Computed values

* Au2CaSi2 in I4/mmm, (100) face, film 6.5 angstroms in thickness: PBEsol+D3(BJ) work function φ 4.1 eV
* FeB-type ZrSi, (110) face, film 5.0 angstroms in thickness: r2SCAN meta-GGA work function φ 4.2 eV
* AlAu2Ca in R-3m, (11-20) face, film 8.9 angstroms in thickness: PBEsol+D3(BJ) work function φ 4.0 eV
* Ca6ZnAl in I4/mmm, (100) surface, 5.3 Å film: HSEsol work function φ 3.0 eV
* ScPdGa in P-6m2, (11-20) surface, 8.7 Å film: r2SCAN meta-GGA work function φ 4.3 eV
* LaZrPd2 in P4/mmm, (110) surface, 9.5 Å film: r2SCAN+rVV10 work function φ 3.1 eV
* BiSnIn3 in C2/m, (001) face, film 10.6 angstroms in thickness: DFT (PBEsol) work function φ 4.0 eV
* Pt4Pd3 in Immm, (010) surface, 5.9 Å film: HSE06 hybrid DFT work function φ 5.6 eV
* Sb4S2SeTe3 in Cm, isolated sheet, layer count 3: HISS+SOC (remark: doubtful) work function φ 6.3 eV
* FeMnTa2 in Fm-3m, (110) face, film 6.4 angstroms in thickness: DFT (PBEsol) work function φ 4.7 eV
* Sn2Ca4N in I41/amd, (001) face, film 7.2 angstroms in thickness: DFT (PBEsol) work function φ 3.3 eV
* Ni2TaMg in P4/mmm, (110) face, film 6.5 angstroms in thickness: r2SCAN+rVV10 work function φ 4.3 eV
* Ti2NbSiC4 in P3m1, (11-20) face, film 4.9 angstroms in thickness: rMS-RPBEl work function φ 3.6 eV
* PtFe8 in I4/mmm, (100) face, film 8.6 angstroms in thickness: DFT (PBEsol) work function φ 4.1 eV
* NbZrTe4 in C2/m, isolated sheet, 1-layer slab: v2-sregTM work function φ 4.7 eV
* Sn2Au2Pd in C2/c, (001) face, film 13.1 angstroms in thickness: HISS work function φ 4.6 eV
* In4Ni2Mg in R-3m, (10-11) face, film 7.4 angstroms in thickness: r2SCAN meta-GGA work function φ 4.1 eV
* HfCoSi in I4/mmm, (100) surface, 9.2 Å film: HSE06 hybrid DFT work function φ 4.1 eV
* AlZn4La5 in P4/mmm, (101) face, film 10.9 angstroms in thickness: DFT (PBEsol) work function φ 3.2 eV
* In2AuNiPd in P3m1, (11-20) face, film 4.4 angstroms in thickness: DFT (PBEsol) work function φ 4.4 eV
* AuY2Si2, (100) surface slab, ~10 Å thick, indexed on the ordered crystal's axes: DFT-LDA work function φ 3.3 eV
* Zr3O, (10-10) surface slab, ~8 Å thick, outermost O replaced by N: DFT (PBEsol) work function φ 3.1 eV
* In3Hf5 in P4/mmm, (110) face, film 4.3 angstroms in thickness: HSE06 hybrid DFT work function φ 4.1 eV
* Sn2AgMgSr in I-4m2, (100) face, film 6.9 angstroms in thickness: HSE06 hybrid DFT work function φ 3.7 eV
* Y6RuSb2 in P-62m, (10-10) surface, 7.0 Å film: r2SCAN meta-GGA work function φ 3.0 eV
* AuPt3Sb8 in R-3, (0001) face, film 3.8 angstroms in thickness: DFT (PBEsol) work function φ 4.3 eV
* Sc6C2Bi3 in I4/mmm, (101) face, film 4.3 angstroms in thickness: r2SCAN meta-GGA work function φ 3.0 eV
* Sn4Ni in P4/nbm, (100) face, film 9.4 angstroms in thickness: HSE03 work function φ 4.3 eV
* Pt2Ta in Cmcm, (001) face, film 4.7 angstroms in thickness: r2SCAN meta-GGA work function φ 4.8 eV
* FeVTa2 in P4/mmm, (110) face, film 4.3 angstroms in thickness: MGGAC (remark: doubtful) work function φ 4.6 eV
* NbSiSb in P4/nmm, (101) face, film 9.9 angstroms in thickness: DFT (PBEsol) work function φ 4.8 eV
* Cu3NiPt2, (001) surface slab, slab thickness of about 11 Å, indexed in the ordered cell, Cu atoms nearest the surface replaced with Ru: r2SCAN meta-GGA (remark: doubtful) work function φ 5.2 eV